We ran PET-OMAD-S (machine-learned potential) on PbSn4SeTe4 in I4mm and found that its lowest optical phonon frequency at Γ (imaginary shown as negative) is -61.31 cm-1.

We ran HSE06 hybrid DFT on Ba4AuGa in P4/mmm and found that its lowest optical phonon frequency at Γ (imaginary shown as negative) is 18.14 cm-1.

When Ta3Nb5Au2 in Amm2 (at 2 GPa) is calculated with DFT (PBEsol), the lowest optical phonon frequency at Γ (imaginary shown as negative) is 38.35 cm-1.

We ran r2SCAN meta-GGA on chalcopyrite CdGeP2 in I-42d (-3% biaxial strain in the (110) plane, other dimensions held) and found that its lowest optical phonon frequency at Γ (imaginary shown as negative) is 57.79 cm-1.

When cinnabar (HgS) is calculated with PET-MAD-S 1.6+D3(BJ) (machine-learned potential), the lowest optical phonon frequency at Γ (imaginary shown as negative) is 38.90 cm-1.

We ran r2SCAN meta-GGA on Cd3PBr2Cl in Pm and found that its lowest optical phonon frequency at Γ (imaginary shown as negative) is 24.54 cm-1, its average high-frequency dielectric constant is 4.198 and its n∞ (orientational average) is 2.049.

We ran PET-OMat-S (machine-learned potential) on Fe2CoGe in P4/mmm (+0.5% biaxial strain in the (100) plane) and found that its lowest optical phonon frequency at Γ (imaginary shown as negative) is 146.8 cm-1.

We ran rVV10 on Sn3O4 in P21/c (+3.6% biaxial strain in the (100) plane, other dimensions held) and found that its lowest optical phonon frequency at Γ (imaginary shown as negative) is 67.06 cm-1.

When Mg4PdIn in I422 is calculated with r2SCAN meta-GGA, the lowest optical phonon frequency at Γ (imaginary shown as negative) is 91.72 cm-1.

We ran r2SCAN meta-GGA on TiCr2 in Fd-3m (+3% biaxial strain in the (001) plane, other dimensions held) and found that its lowest optical phonon frequency at Γ (imaginary shown as negative) is 211.6 cm-1.

We ran DFT (PBEsol) on Ca2PdNiZn in Imm2 (+1.5% biaxial strain in the (001) plane) and found that its lowest optical phonon frequency at Γ (imaginary shown as negative) is 99.81 cm-1.

We ran HISS on NaAuZn2Sn in I4mm and found that its lowest optical phonon frequency at Γ (imaginary shown as negative) is 72.27 cm-1.

We ran BEEF-vdW on HgO2 in Pa-3 (at 15 GPa) and found that its lowest optical phonon frequency at Γ (imaginary shown as negative) is 18.44 cm-1.

When WNb2C3 in Amm2 is calculated with PET-OMat-S (machine-learned potential), the lowest optical phonon frequency at Γ (imaginary shown as negative) is 129.8 cm-1.

We ran r2SCAN meta-GGA on zinc blende AlP in F-43m (+3% biaxial strain in the (111) plane) and found that its lowest optical phonon frequency at Γ (imaginary shown as negative) is 408.8 cm-1, its average high-frequency dielectric constant is 7.424, its average lattice thermal conductivity at 300 K is 89.36 W/(m K), its in-plane (⊥ c) lattice thermal conductivity at 300 K is 86.76 W/(m K), its lattice contribution to the c-axis thermal conductivity at 300 K is 94.56 W/(m K) and its direction-averaged lattice contribution to the thermal conductivity at 300 K with every element isotopically pure is 89.36 W/(m K). In the lab, unstrained AlP (F-43m) shows an electronic permittivity of 7.54 and a thermal conductivity of 90 W/(m K) (300 K). In the lab, unstrained AlP (zincblende, F-43m) shows a thermal conductivity of 90 W/(m K).

When orthorhombic BeSiN2 in Pna21 is calculated with HSE06 hybrid DFT, the lowest optical phonon frequency at Γ (imaginary shown as negative) is 302.2 cm-1.